Computed values

compound  space group  system  functional  remark  result
Ru2BiTiO6  R3  -  LDA (VWN)  -  N(E) within ~0.2 eV of E_F 0.696 states/eV per atom
A15 Nb3Si  Pm-3n  -  SevenNet-l3i5 (machine-learned potential)  -  Voigt–Reuss–Hill shear modulus 83.76 GPa; isotropic Young's modulus in the Voigt–Reuss–Hill (VRH) scheme 219.1 GPa; C11 331.1 GPa; C12 119.7 GPa; C44 71.67 GPa; Poisson's ratio (Voigt–Reuss–Hill average) 0.308
Ta2HfGe6  C222  -1% equibiaxial strain in (100)  DFT-r2SCAN  -  a-axis lattice constant 5.034 Å; b-axis length 8.554 Å; lattice parameter c 6.764 Å; ρ 11.13 g/cm3; mean NN distance 2.655 Å; minimum first-shell coordination distance d_min of Hf 2.707 Å
W4SSe7  P3m1  +2% biaxial strain in the (0001) plane, other dimensions held  PBE+D3(BJ)  -  computed minimum direct energy gap 0.871 eV
Pt2ThSi2  I4/mmm  -2.4% equibiaxial strain in (100)  DFT-PBEsol  without LO-TO splitting  highest-frequency Γ mode without LO–TO splitting 466 1/cm
WTaCN  Pm  +4.5% biaxial strain in the (001) plane  DFT-r2SCAN  -  N(E) within ~0.4 eV of E_F 0.342 states/eV per atom; ΔE vs. the undeformed cell 91.51 meV/atom; average in-plane normal stress (+ tensile, − compressive) 27.54 GPa
Hg2CdTe3  P3m1  -  DFT-PBEsol  -  min. optical phonon freq. at Γ (imag. as negative) 19.19 1/cm
CuF2  -  sheet  MS2  -  ionization energy 7.77 eV
TiHfCr2N4  P2/m  +1.2% shear deformation between [100] and [010]  DFT-PBE  -  N(E) within ~0.2 eV of E_F 0.256 states/eV per atom; spin polarization near E_F -70.17 %; maximum spin magnetic moment on a single atom 2.331 μ_B; ΔE vs. the undeformed cell 0.716 meV/atom; shear stress 1.966 GPa
CoCu  P4/nmm  -  DFT-PBE  -  ρ 8.865 g/cm3; mean NN distance 2.474 Å; a-axis lattice constant 2.551 Å; lattice parameter c 7.054 Å; mean bond length between the Co site and its 12 nearest neighbours 2.504 Å
HfSi5C5Sn  P3m1  at 10 GPa  DFT-PBEsol  doubtful  N(E) within ~0.4 eV of E_F 0.201 states/eV per atom
Hg3SeTe2  P3m1  uniaxially strained by -3.6% along [0001]  PET-OMAD-S (machine-learned potential)  -  ΔE vs. the undeformed cell 6.165 meV/atom; uniaxial stress σ (positive in tension) -1.692 GPa